Simulation summary

tetragonal InP (indium(III) phosphide) (P4₂/mnm, no. 136), (001) facet, 14.6 Å film by DFT (PBEsol) => E_vac − E_CBM 4.4 eV [experimental value: InP (cubic, F-43m): electron affinity = 4.38 eV]
CdZn2S3 (Cc), (010) surface, 5.9 Å film by DFT (r2SCAN) => E_vac − E_CBM 3.5 eV
tetragonal lanthanum niobate, (101) facet, 4.9 Å film by DFT (r2SCAN) => E_vac − E_CBM 2.1 eV
tetragonal AsCuGa₂Te₂ (I-4m2, no. 119), (100) facet, 8.3 Å film by MS0 => E_vac − E_CBM 4.0 eV
CaSn2S3 (I4/mmm), (110) surface, 5.7 Å film by HSEsol => E_vac − E_CBM 2.5 eV
tetragonal CoNa₂O₄Sr (I-4, no. 82), (100) facet, 5.7 Å film by hybrid DFT (HSE06) => E_vac − E_CBM 3.5 eV
Ag2Se (Pnma), (100) surface, 10.5 Å film by HISS (remark: doubtful: the cells may differ in a second way, such as a distortion that only some of them made, so their differences needn't come from the stated change) => E_vac − E_CBM 4.7 eV
orthorhombic CdCu₂S₂Se₂Si (Fmm2, no. 42), (110) facet, 8.3 Å film by hybrid DFT (HSE06) => E_vac − E_CBM 4.9 eV
trigonal Cd₃HgS₂Te₂ (P3m1, no. 156), (11-20) facet, 4.4 Å film by r2SCAN+D3(BJ) => E_vac − E_CBM 3.4 eV
trigonal Ba₂H₃I (P-3m1, no. 164), (11-20) facet, 11.1 Å film by DFT-LDA => E_vac − E_CBM 1.3 eV
orthorhombic F₄NiSr (Cmc2₁, no. 36), (010) facet, 21.5 Å film by DFT-LDA (remark: not the ground state) => E_vac − E_CBM 5.0 eV
tetragonal Ca₄FeO₅ (I4/m, no. 87), (001) facet, 9.4 Å film by HISS (remark: doubtful: this k-mesh is coarse for a metal) => E_vac − E_CBM 0.9 eV
orthorhombic silicon diarsenide, two-dimensional crystal, 3 layers by r2SCAN+D4 => E_vac − E_CBM 3.9 eV
monoclinic Ba₂O₇Ta₂ (C2/m, no. 12), (110) facet, 12.4 Å film by hybrid DFT (HSE06) => E_vac − E_CBM 1.7 eV
HgZn4STe4 (R3m), (11-20) surface, 4.3 Å film by hybrid DFT (HSE06) => E_vac − E_CBM 3.0 eV
monoclinic PtSe₈Sn₂Zr (C2, no. 5), two-dimensional crystal, 2 layers by DFT (r2SCAN) => E_vac − E_CBM 5.0 eV
rhombohedral Ge₂MgO₆Sn (R3, no. 146), two-dimensional crystal, 3 layers by HISS (remark: doubtful) => E_vac − E_CBM 2.5 eV
HfSn2S2Se4 (C2/m), sheet, 1 layer by r2SCAN+D3(BJ) => E_vac − E_CBM 5.5 eV
Bi2In3SbTe9 (Cm), sheet, 2 layers by HSE06+D3 (remark: doubtful) => E_vac − E_CBM 5.0 eV
rhombohedral AlInPSb (R3m, no. 160), (11-20) facet, 6.3 Å film by DFT (r2SCAN) => E_vac − E_CBM 4.6 eV
trigonal CsP₂RbZn₂ (P-3m1, no. 164), (11-20) facet, 8.1 Å film by r2SCAN+D3(BJ)-ATM => E_vac − E_CBM 1.7 eV
CaSnO3 (Cmcm), (110) surface, 9.0 Å film by mBEEF => E_vac − E_CBM 3.9 eV
GeSc2Te4 (I-4m2), (100) surface, 5.8 Å film by hybrid DFT (HSE06) => E_vac − E_CBM 3.9 eV
rhombohedral La₂MgMnO₆ (R-3, no. 148), (11-20) facet, 8.2 Å film by DFT (PBEsol) => E_vac − E_CBM 4.2 eV